[DFT-LDA] CuPt-ordered GaP0.5As0.5 in R3m: lowest zone-center optical phonon frequency (negative if imaginary) = 68.48 cm-1